Within a test of r2SCAN+U's magnetic order (no splitting calculated), MnTaO₃F [P2₁, #4] is found to have a HSE06 mean altermagnetic band splitting of 0.000 eV.
WO₃ [Pnma, #62] was studied in r2SCAN+rVV10, where its net magnetization equals 0.00 μB per atom.
NaLiS [P4/nmm] was studied in DD-r2SCANH, where its calculated band gap E_g equals 5.50 eV.
SrGd₂Mg₂ [I4/mmm, #139] was studied in DFT (PBE), where its density equals 4.63 g/cm3, its energy relative to competing phases equals 43 meV/atom, its energy of cohesion equals 2.43 eV/atom and its total DOS at the Fermi energy equals 1.16 per eV per atom.